Within vdW-DF3-opt2, Ba₂TcH₇ (Cm) (+6.75% shear strain between [001] and [010]) is found to have a strain energy of 1.611 meV per atom and a shear stress component of 0.539 GPa.